Calculated properties

We ran HSE06@PBE on zinc-blende ZnSe (biaxially strained by +1% in the (001) plane) and found that its theoretical smallest valence-to-conduction band gap at the same k-point is 2.296 eV. In experiments on unstrained ZnSe (F-43m), the band gap is 2.7 eV (bulk).